Relaxed structures from a DFT study of F on C's site next to vanadium (V, which isn't a vacancy) on Si's site in SiC (P63mc); 4H polytype

They can include metastable forms, forms that only their symmetry keeps from distorting, and reference structures, such as a clean host or a free molecule. Many lattices were held, and may come from another functional. Learned potentials proposed many of the starting structures, and made any amorphous part.

A supercell with the defect (47 C, 1 F, 47 Si and 1 V atoms, charge +3, net moment 1 μB), relaxed in r2SCAN:
96
Lattice="9.2337 5.3311 0 -9.2337 5.3311 0 0 5.3311 10.0772" pbc="T T T"
Si 0.004 0.015 0.006
Si -1.539 2.668 0.038
Si -6.159 5.33 0.005
Si -3.109 5.33 0.007
Si 0.028 5.33 0.005
Si 3.084 5.327 0.004
Si -4.628 7.99 0.003
Si 1.559 7.983 0.012
C 1.562 2.669 1.873
C -6.157 5.329 1.89
C -3.097 5.347 1.879
C 0.018 5.347 1.876
C 3.078 5.33 1.89
C 6.149 5.3 1.871
C -4.616 7.995 1.882
C -1.538 7.992 1.868
C 1.538 7.996 1.886
C 4.592 8 1.878
C 0.007 10.634 1.872
C -1.536 2.658 2.045
Si 0.101 1.717 2.502
Si -4.627 4.442 2.52
Si 1.55 4.439 2.516
Si 4.605 4.427 2.519
Si -1.538 4.552 2.476
Si 6.056 7.044 2.484
Si -6.142 7.103 2.52
Si -3.084 7.125 2.518
Si 0.007 7.124 2.518
Si 3.062 7.101 2.523
Si -1.537 9.764 2.51
Si 1.55 9.762 2.521
V 7.648 8.038 4.255
C 1.543 4.443 4.41
C -1.536 4.592 4.386
C 6.031 7.028 4.379
C -6.145 7.108 4.413
C -3.085 7.125 4.413
C 0.007 7.124 4.412
C 3.059 7.108 4.416
C -4.625 9.758 4.413
C -1.537 9.765 4.407
C 1.543 9.765 4.414
C 4.615 9.774 4.412
C 0.107 12.372 4.367
Si 3.083 5.335 5.028
Si -3.108 5.361 5.031
Si 0.035 5.358 5.022
Si -7.68 8 5.016
Si -4.62 7.997 5.03
Si -1.539 7.992 5.032
Si 1.537 8.003 5.031
Si 4.582 8.005 5.028
Si -3.082 10.621 5.02
Si 0.004 10.644 5.019
Si 3.07 10.668 5.03
C -0.008 5.343 6.92
C -4.621 7.991 6.925
C -1.542 7.99 6.93
C 1.537 8.007 6.925
C 4.621 7.992 6.917
C -6.152 10.667 6.921
C -3.089 10.657 6.92
C -0.001 10.672 6.92
C 3.07 10.667 6.92
C 6.164 10.66 6.924
C 1.528 13.32 6.911
F 7.509 8.091 7
Si -1.545 6.232 7.582
Si 1.565 6.247 7.566
Si -3.085 8.848 7.577
Si -6.131 8.901 7.564
Si -0.004 8.854 7.577
Si 3.064 8.9 7.561
Si 6.015 8.963 7.598
Si -1.549 11.264 7.649
Si 1.544 11.549 7.571
Si -4.628 11.553 7.568
Si 4.596 11.557 7.564
Si 0.251 14.368 7.647
C -6.158 8.888 9.448
C 3.082 8.889 9.446
C 6.158 8.88 9.431
C -1.541 11.544 9.447
C -4.624 11.552 9.45
C 0.004 14.216 9.441
C -1.541 6.229 9.482
C 1.539 6.222 9.451
C -3.076 8.881 9.48
C -0.005 8.882 9.48
C 4.616 11.55 9.45
C 1.544 11.552 9.451
Si 1.554 7.997 10.074
Si 6.15 10.663 10.073
Si -1.542 13.329 10.063
Si 4.605 13.324 10.073

A supercell with the defect (47 C, 1 F, 47 Si and 1 V atoms, charge +3, net moment 1 μB), relaxed in HSE06:
96
Lattice="9.2337 5.3311 0 -9.2337 5.3311 0 0 5.3311 10.0772" pbc="T T T"
Si 0.004 0.014 0.006
Si -1.54 2.668 0.04
Si -6.16 5.33 0.004
Si -3.11 5.33 0.006
Si 0.029 5.33 0.004
Si 3.084 5.328 0.003
Si -4.629 7.99 0.004
Si 1.559 7.984 0.012
C 1.564 2.669 1.872
C -6.156 5.329 1.889
C -3.097 5.348 1.878
C 0.02 5.348 1.875
C 3.078 5.33 1.889
C 6.149 5.299 1.87
C -4.616 7.995 1.883
C -1.538 7.992 1.869
C 1.539 7.996 1.887
C 4.591 8 1.876
C 0.007 10.633 1.872
C -1.537 2.659 2.048
Si 0.103 1.716 2.499
Si -4.627 4.442 2.519
Si 1.55 4.439 2.516
Si 4.605 4.427 2.519
Si -1.537 4.556 2.473
Si 6.054 7.042 2.48
Si -6.142 7.103 2.52
Si -3.085 7.124 2.519
Si 0.007 7.123 2.519
Si 3.062 7.101 2.523
Si -1.537 9.763 2.511
Si 1.551 9.762 2.521
V 7.648 8.037 4.243
C 1.543 4.443 4.409
C -1.536 4.586 4.383
C 6.035 7.03 4.376
C -6.146 7.108 4.413
C -3.084 7.124 4.413
C 0.006 7.124 4.412
C 3.06 7.108 4.416
C -4.625 9.758 4.413
C -1.537 9.764 4.407
C 1.543 9.765 4.414
C 4.615 9.774 4.412
C 0.101 12.376 4.365
Si 3.082 5.335 5.027
Si -3.108 5.361 5.03
Si 0.034 5.358 5.021
Si -7.68 8 5.014
Si -4.62 7.997 5.029
Si -1.54 7.991 5.032
Si 1.537 8.003 5.03
Si 4.582 8.004 5.027
Si -3.083 10.621 5.019
Si 0.003 10.644 5.017
Si 3.07 10.667 5.029
C -0.009 5.343 6.92
C -4.621 7.992 6.924
C -1.542 7.991 6.931
C 1.537 8.007 6.925
C 4.622 7.992 6.916
C -6.153 10.667 6.92
C -3.09 10.657 6.919
C -0.001 10.672 6.92
C 3.07 10.667 6.92
C 6.164 10.661 6.925
C 1.527 13.32 6.91
F 7.513 8.095 7.03
Si -1.545 6.233 7.583
Si 1.565 6.247 7.565
Si -3.085 8.848 7.577
Si -6.131 8.901 7.562
Si -0.003 8.854 7.577
Si 3.065 8.9 7.56
Si 6.015 8.963 7.602
Si 1.545 11.549 7.571
Si -4.629 11.553 7.568
Si 4.597 11.557 7.563
Si 0.252 14.369 7.649
Si -1.55 11.259 7.652
C 1.539 6.222 9.45
C -6.159 8.888 9.446
C 3.082 8.889 9.445
C 6.157 8.881 9.435
C -1.541 11.543 9.449
C -4.624 11.553 9.449
C 4.616 11.55 9.45
C 0.004 14.216 9.443
C -1.541 6.229 9.483
C -3.076 8.881 9.48
C -0.006 8.882 9.481
C 1.544 11.552 9.451
Si 1.554 7.998 10.072
Si 6.149 10.663 10.073
Si -1.543 13.329 10.065
Si 4.604 13.324 10.072

A supercell with the defect (47 C, 1 F, 47 Si and 1 V atoms, charge +3, net moment 1 μB), relaxed in PBEsol:
96
Lattice="9.2337 5.3311 0 -9.2337 5.3311 0 0 5.3311 10.0772" pbc="T T T"
Si 0.003 0.011 0.002
Si -1.536 2.667 0.038
Si -6.162 5.33 0.004
Si -3.107 5.331 0.004
Si 0.025 5.332 0.002
Si 3.082 5.329 0.003
Si -4.63 7.989 0.006
Si 1.555 7.985 0.009
C 1.565 2.674 1.87
C -6.159 5.331 1.889
C -3.101 5.349 1.88
C 0.02 5.349 1.877
C 3.078 5.331 1.89
C 6.148 5.299 1.875
C -4.617 7.995 1.885
C -1.54 7.992 1.875
C 1.537 7.996 1.887
C 4.589 8.004 1.878
C 0.004 10.631 1.872
C -1.534 2.659 2.036
Si 0.111 1.713 2.495
Si -4.629 4.446 2.521
Si 1.55 4.441 2.517
Si 4.603 4.427 2.522
Si -1.539 4.557 2.473
Si 6.053 7.047 2.471
Si -6.143 7.104 2.521
Si -3.085 7.125 2.523
Si 0.006 7.124 2.522
Si 3.06 7.102 2.524
Si -1.536 9.763 2.515
Si 1.549 9.763 2.522
V 7.653 8.016 4.178
C 1.546 4.442 4.41
C -1.535 4.563 4.391
C 6.051 7.04 4.391
C -6.145 7.109 4.413
C -3.082 7.119 4.416
C 0.008 7.119 4.413
C 3.065 7.108 4.417
C -4.622 9.759 4.413
C -1.533 9.763 4.409
C 1.543 9.766 4.413
C 4.613 9.777 4.412
C 0.102 12.378 4.362
Si 3.084 5.335 5.03
Si -3.106 5.352 5.033
Si 0.035 5.351 5.024
Si -7.679 8.001 5.018
Si -4.618 7.995 5.033
Si -1.538 7.989 5.035
Si 1.538 8.002 5.033
Si 4.584 8.013 5.029
Si -3.076 10.617 5.024
Si 0.005 10.645 5.023
Si 3.069 10.669 5.031
C -0.013 5.346 6.919
C -4.622 7.992 6.926
C -1.544 7.994 6.931
C 1.536 8.007 6.926
C 4.625 7.989 6.916
C -6.157 10.666 6.92
C -3.094 10.659 6.919
C 0.001 10.673 6.918
C 3.072 10.666 6.92
C 6.167 10.66 6.925
C 1.526 13.319 6.909
F -1.675 13.408 7.037
Si -1.545 6.236 7.582
Si 1.558 6.243 7.565
Si -6.141 8.9 7.562
Si -3.085 8.854 7.579
Si -0.007 8.863 7.576
Si 3.065 8.901 7.561
Si 6.011 8.967 7.61
Si -1.549 11.291 7.642
Si -4.632 11.55 7.568
Si 1.545 11.55 7.567
Si 4.596 11.557 7.564
Si 0.218 14.351 7.636
C -6.161 8.888 9.447
C 3.082 8.89 9.445
C 6.156 8.881 9.442
C 1.544 11.552 9.45
C -0.001 14.214 9.445
C -1.543 6.229 9.482
C 1.536 6.222 9.45
C -3.074 8.882 9.482
C -0.006 8.884 9.479
C -1.543 11.547 9.452
C -4.626 11.553 9.45
C 4.616 11.551 9.451
Si 1.553 7.999 10.069
Si 6.149 10.665 10.074
Si -1.543 13.329 10.072
Si 4.603 13.326 10.07

A supercell with the defect (47 C, 1 F, 47 Si and 1 V atoms, charge +3, net moment 1 μB), relaxed in RPBE:
96
Lattice="9.2337 5.3311 0 -9.2337 5.3311 0 0 5.3311 10.0772" pbc="T T T"
Si 0.003 0.012 0.004
Si -1.539 2.668 0.043
Si -6.161 5.33 0.005
Si -3.107 5.33 0.005
Si 0.026 5.331 0.002
Si 3.083 5.328 0.004
Si -4.63 7.989 0.005
Si 1.556 7.985 0.01
C 1.564 2.672 1.872
C -6.158 5.33 1.89
C -3.099 5.348 1.88
C 0.02 5.348 1.876
C 3.078 5.331 1.89
C 6.149 5.298 1.872
C -4.616 7.995 1.883
C -1.539 7.992 1.873
C 1.538 7.996 1.886
C 4.59 8.003 1.878
C 0.005 10.632 1.872
C -1.535 2.657 2.038
Si 0.103 1.716 2.499
Si -4.628 4.443 2.52
Si 1.549 4.44 2.516
Si 4.604 4.428 2.521
Si -1.538 4.553 2.475
Si 6.056 7.046 2.481
Si -6.144 7.103 2.521
Si -3.085 7.124 2.521
Si 0.007 7.123 2.521
Si 3.062 7.101 2.524
Si -1.537 9.763 2.513
Si 1.549 9.763 2.522
V 7.649 8.033 4.236
C 1.544 4.442 4.409
C -1.535 4.59 4.388
C 6.033 7.028 4.383
C -6.145 7.108 4.413
C -3.084 7.125 4.414
C 0.007 7.125 4.413
C 3.06 7.108 4.416
C -4.626 9.758 4.413
C -1.536 9.764 4.408
C 1.544 9.765 4.414
C 4.615 9.775 4.411
C 0.106 12.373 4.367
Si 3.082 5.335 5.028
Si -3.108 5.36 5.029
Si 0.036 5.358 5.022
Si -7.679 8 5.016
Si -4.62 7.996 5.031
Si -1.539 7.991 5.033
Si 1.537 8.003 5.032
Si 4.582 8.007 5.025
Si -3.082 10.618 5.021
Si 0.005 10.643 5.02
Si 3.07 10.668 5.029
C -0.013 5.343 6.919
C -4.62 7.993 6.926
C -1.543 7.993 6.93
C 1.536 8.005 6.926
C 4.623 7.988 6.914
C -6.155 10.666 6.92
C -3.091 10.661 6.919
C 0.002 10.672 6.919
C 3.072 10.666 6.919
C 6.168 10.662 6.923
C 1.527 13.318 6.91
F -1.648 13.391 7.004
Si -1.544 6.236 7.584
Si 1.56 6.242 7.566
Si -6.139 8.9 7.563
Si -3.084 8.854 7.579
Si -0.006 8.86 7.578
Si 3.064 8.9 7.562
Si 5.997 8.974 7.611
Si -1.547 11.286 7.643
Si -4.63 11.549 7.569
Si 1.545 11.549 7.57
Si 4.596 11.558 7.564
Si 0.224 14.352 7.638
C -6.161 8.888 9.447
C 3.082 8.889 9.445
C 6.158 8.88 9.438
C -4.625 11.552 9.45
C 1.544 11.552 9.45
C -0.001 14.214 9.443
C -1.542 6.23 9.483
C 1.537 6.221 9.45
C -3.075 8.882 9.481
C -0.007 8.883 9.48
C -1.542 11.547 9.45
C 4.616 11.551 9.45
Si 1.552 7.998 10.072
Si 6.15 10.666 10.074
Si -1.541 13.328 10.07
Si 4.604 13.326 10.071
